optB88-vdW//rev-vdW-DF2 gives the reaction Ti(N(CH3)2)2Cl2(g) + 6 SiH3Cl(g) → TiSi2(s) + 2 CH3NCH2(g) + 4 SiCl2(g) + 10 H2(g) (remark: this method missed its lab check, putting depositions too far uphill) a ΔE_elec of reaction of 8.38 eV, a ΔrG at 200 °C, pi = 1 bar for every gas of 2.24 eV, a ΔrG at 300 °C, pi = 1 bar for every gas of 1.13 eV and a ΔrG at 400 °C, pi = 1 bar for every gas of 0.02 eV.